Computed values

Formula & Space group & Theory & Root-mean-square displacement of Sn along one axis at 298 K by HSE06 [Å] & Mean frequency of Sn's vibrations by HSE06 [cm⁻¹] \\
\hline
AsCdPSn & I2$_{1}$2$_{1}$2$_{1}$, no. 24 & harmonic phonons in HSE06 (as a correction to r²SCAN's) & 0.0979 & 137 \\